Calculated properties

InGa₂P₃ in P3m1, (0001) biaxial strain, ε = +1.6% by SG4 => total energy per atom referenced to zero strain 5.348 meV per atom, average in-plane stress (tensile positive) 2.508 GPa